DFT results

When a bilayer of MoSSe (Se-Mo-S from the bottom) on MoSSe (S-Mo-Se from the bottom) with its upper layer shifted 5/12 of the cell's long diagonal from AbA AbA stacking (sites lettered from the bottom, anions in capitals, AbA BcB is at 1/3) is calculated with r2SCAN+rVV10 (remark: not checked against measurements), the total energy referenced to the AbA BcB-stacked structure is 7.47 meV per unit cell, the vertical distance between the nearest atomic planes of adjacent layers is 3.367 angstrom and the dipole potential step (upper vacuum relative to lower vacuum) is -23.1 mV.